DFT (PBEsol) predicts that a (101̄1)-oriented Sc₄HfN₄ surface [R3̄m, no. 166] (8.2 Å thick film) has a work function of 3.49 eV.
HSEsol gives a (0001) slab of Mn₂Ga₂Si (film thickness ~10 Å, plane indexed on the ordered lattice, Al replacing the outermost Ga atoms) (remark: doubtful) a work function of 3.90 eV.
hybrid DFT (HSE06) predicts that a (112̄0)-oriented Y₄PtZn₂Al surface [R3̄m, no. 166] (5.0 Å thick film) has a work function of 3.18 eV.
DFT (LDA) predicts that the (100) surface of RhNi [I41/amd] (7.2 Å film) has a work function of 5.43 eV.
DFT (LDA) gives a (110)-oriented ZnGa₄Al₅ surface [P2/m, no. 10] (4.1 Å thick film) a work function of 4.32 eV.
DFT (LDA) predicts that a (110)-oriented CrFeSi surface [F4̄3m, no. 216] (16.8 Å thick film) has a work function of 4.92 eV.
HSEsol gives a (100) slab of MgZrSb (film thickness ~11 Å, plane indexed on the ordered lattice, In replacing the outermost Mg atoms) a work function of 4.06 eV.
hybrid DFT (HSE06) predicts that a (110)-oriented quaternary Heusler MnRhCoSn surface [F4̄3m, no. 216] (4.3 Å thick film) (remark: doubtful) has a work function of 4.38 eV.
DFT (r2SCAN) gives a (001)-oriented Ti₃ZnAl surface [Cmcm, no. 63] (7.8 Å thick film) a work function of 3.89 eV.
hybrid DFT (HSE06) gives the (101) surface of RuRh4Al5 [P4/mmm] (8.7 Å film) a work function of 3.73 eV.
HISS predicts that a (100)-oriented CaPd₂Sb surface [Pnma, no. 62] (11.3 Å thick film) has a work function of 4.33 eV.
DFT (r2SCAN) predicts that a (112̄0)-oriented C40 TaSi₂ surface (3.2 Å thick film) has a work function of 4.48 eV. As measured, TaSi2 (P6222) has a work function of 4.71 eV (298 K).
WC gives a (101)-oriented V₄SiSb₂ surface [I4/mcm, no. 140] (10.5 Å thick film) a work function of 4.28 eV.
hybrid DFT (HSE06) gives a (101)-oriented Ti₂VGe₂ surface [P4/mbm, no. 127] (9.3 Å thick film) a work function of 4.13 eV.
r²SCAN+rVV10 predicts that a (100)-oriented Co₄Ni₅ surface [I4/mmm, no. 139] (3.7 Å thick film) has a work function of 4.33 eV.
DFT (PBEsol) predicts that the (100) surface of Cu2ZnAl2 [Pmmn] (4.1 Å film) has a work function of 4.49 eV.
r²SCAN+SOC gives a (100)-oriented RbCuF₃ surface [I4/mcm, no. 140] (5.9 Å thick film) a work function of 5.96 eV.
DFT (r2SCAN) gives a (100)-oriented UPb₂ surface [Cmmm, no. 65] (4.5 Å thick film) (remark: doubtful) a work function of 4.03 eV.
r²SCAN+rVV10 gives a (100)-oriented SrFeRhAs₂ surface [I4̄m2, no. 119] (6.0 Å thick film) a work function of 3.78 eV.
HISS gives a (100)-oriented TiCo surface [Pnma, no. 62] (5.2 Å thick film) a work function of 3.51 eV.
r²SCAN+rVV10 predicts that the (100) surface of ReCr2O6 [P42/mnm] (9.0 Å film) has a work function of 5.78 eV.
DFT (LDA) predicts that a (101̄0)-oriented Sc₃NiAl₅ surface [P6̄2m, no. 189] (5.8 Å thick film) has a work function of 3.75 eV.
r²SCAN+rVV10 predicts that the (110) surface of AgSbTe2 [Fd-3m] (15.0 Å film) (remark: doubtful: the k-mesh, or the interpolation on it, may be too coarse) has a work function of 4.36 eV.
DFT (r2SCAN) predicts that a (101)-oriented AuAg₂S₂ surface [I4/mmm, no. 139] (7.2 Å thick film) has a work function of 5.63 eV.
DFT (r2SCAN) predicts that a (100) slab of FeIrB (roughly 8 angstroms thick, using the ordered phase's crystallographic axes) has a work function of 4.85 eV.
hybrid DFT (HSE06) predicts that the (110) surface of rock-salt SnSe [Fm-3m] (14.7 Å film) (remark: doubtful) has a work function of 4.27 eV. In the lab, SnSe (Pnma) shows a work function of 3.9 eV.
hybrid DFT (HSE06) predicts that the (100) surface of Ni2AuCu [I-4m2] (7.3 Å film) (remark: doubtful) has a work function of 4.26 eV.
hybrid DFT (HSE06) gives a (100)-oriented Nb₂Rh₅Pt₅ surface [C2/m, no. 12] (5.2 Å thick film) a work function of 4.71 eV.
MS-B86bl predicts that the (100) surface of YRhPO [P4/nmm] (7.8 Å film) has a work function of 3.86 eV.
DFT (PBEsol) predicts that the (001) surface of VW [Imma] (17.4 Å film) has a work function of 4.90 eV.
DFT (r2SCAN) predicts that a (110)-oriented Co₂CuAl₃ surface [P4/mmm, no. 123] (4.0 Å thick film) has a work function of 4.71 eV.
DFT (PBEsol) gives a (001)-oriented Ti₂Sn surface [Pnma, no. 62] (12.8 Å thick film) a work function of 3.47 eV.